With r2SCAN+U, we obtain for CdNp2F11 (Ibam) a Fermi-level density of states of 0.36 per eV per atom.
With DFT-r2SCAN, we obtain for NRhV₃ (Pm3̄m, #221) a Fermi-level density of states of 0.66 per eV per atom.